| crystal | symmetry | system | method | remark | ²⁹Si isotropic hf coupling (A_xx + A_yy + A_zz)/3 [MHz] | anisotropic part b of the silicon-29 hyperfine interaction (where A∥ = a + 2b) [MHz] |
|---|---|---|---|---|---|---|
| diamond cubic silicon | - | defect pair of Ge on a lattice site and Te on a lattice site (Ge_Si–Te_Si), charge +1, spin 1/2, about C3v symmetry, nucleus: Si with 4 Si at 2.36 Å, 4.47 Å from the atom with the most spin, mean of 3 alike | r2SCAN on HSE06 geometries | probably depends on the cell's size; sensitive to the k-mesh; the isotropic part lacks core polarization | -15.3 | 0.12 |
| 4H-silicon carbide | - | defect pair of Si on the C site and a Ti substitutional on Si (Si_C–Ti_Si), 4H polytype, charge +1, spin 1/2, on the quasi-cubic site of C and the quasi-cubic site of Si, about C3v symmetry, nucleus: Si with 4 C at 1.88 to 2.00 Å, 6.66 Å from the atom with the most spin | PBEsol on HSE06 geometries | the isotropic part lacks core polarization | -14.9 | -2.49 |
| β-Si3N4 | P63/m | Hf on Si's site next to Mg on Si's site, charge -1, spin 1/2, about Cs symmetry, nucleus: Si with 4 N at 1.69 to 1.72 Å, 1.69 Å from the atom with the most spin | HSE06 | the isotropic part lacks core polarization | 28.3 | 0.54 |
| monoclinic HfO2 | P21/c | Si on Hf's site next to Ti on Hf's site, charge +1, spin 1/2, about C1 symmetry, nucleus: Si with 5 O at 1.70 to 1.88 Å, part of the defect, 1.77 Å from the atom with the most spin | DD-PBE0 on HSE06 geometries | a lower, rearranged state exists; the isotropic part lacks core polarization | 16.8 | -0.54 |
| sinoite (disilicon dinitride oxide) | - | Mn substitutional on Si (Mn_Si), charge -2, spin 5/2, about C1 symmetry, nucleus: Si with 3 N at 1.64 to 1.75 Å and 1 O at 1.65 Å, 3.01 Å from the atom with the most spin, mean of 2 alike | r2SCAN on HSE06 geometries | the isotropic part lacks core polarization | -3.35 | -0.48 |
| zircon-type hafnium silicate | - | defect pair of a N substitutional on O and an Y substitutional on Hf (N_O–Y_Hf), charge 0, spin 1, about Cs symmetry, nucleus: Si with 3 O at 1.58 to 1.60 Å and 1 N at 1.77 Å, 1.77 Å from the atom with the most spin | DD-PBE0 on HSE06 geometries | the isotropic part lacks core polarization | 25.3 | -0.33 |
| BN | F-43m | Si on B's site next to a vacancy of B, charge +1, spin 3/2, about Cs symmetry, nucleus: Si with 4 N at 1.65 to 1.71 Å, part of the defect, 4.03 Å from the atom with the most spin | HSE06 | the isotropic part lacks core polarization | 3.79 | -0.34 |
| α-quartz silica | - | Cd substitutional on Si (Cd_Si), charge +1, spin 3/2, about C1 symmetry, nucleus: Si with 4 O at 1.59 to 1.66 Å, 3.78 Å from the atom with the most spin | DD-PBE0 on HSE06 geometries | a lower, rearranged state exists; the isotropic part lacks core polarization | 12.4 | -0.44 |
| wurtzite gallium nitride | P6₃mc | defect pair of a Cd substitutional on Ga and a Si substitutional on Ga (Cd_Ga–Si_Ga), charge +1, spin 1/2, about C1 symmetry, nucleus: Si with 4 N at 1.74 to 1.80 Å, part of the defect, 3.92 Å from the atom with the most spin | HSE06 | the isotropic part lacks core polarization | 1.44 | -0.18 |